formula & symmetry & system & method & result & lab value \\
\hline
Hf3GeO8 & #121 & - & a search for surface states (r²SCAN) & theoretical extension of empty surface states into the gap from the conduction band edge 0.41 eV; theoretical extension of filled surface states into the gap from the valence band edge 0.37 eV; theoretical energy range of the band gap covered by surface states 0.77 eV & - \\
Pd4Ge & P-1 & (20-1) surface & r2SCAN & work function 4.87 eV & - \\
TbPd3Au2 & #65 & neutral vacant Pd site, Pd-rich limit & r2SCAN & ΔE_f 1.18 eV & - \\
ordered ZnGe0.5Si0.5Sb0.125P1.875 & #1 & - & r²SCANh & net magnetic moment μ 0.00 Bohr magnetons per atom & - \\
thallium bismuth disulfide & #166 & - & HSEsol & theoretical E_g 0.69 eV & band gap 0.4 eV \\
ordered Mg0.25Zn0.75Se & #121 & - & the study of doping limits (r²SCAN, against HSE06's band edges) & n-type dopability limit below the conduction-band minimum (CBM) -0.12 eV; E_F − E_V at the p-type doping limit -0.19 eV & - \\
W3Mo4 & #139 & - & r2SCAN & formation energy from the elements 0.00 eV/atom & - \\
Sr8Fe8O23 & #139 & - & r2SCAN & bulk modulus K 159 GPa & - \\